Ba<sub>2</sub>UO<sub>5</sub> in C2/c by DFT-r2SCAN -> average Bader charge of Ba 1.59 e, average Bader charge of U 2.95 e, average Bader charge of O -1.23 e